YAu$_4$P$_2$F [P1]; r2SCAN+rVV10; volume 18.1 Å³/atom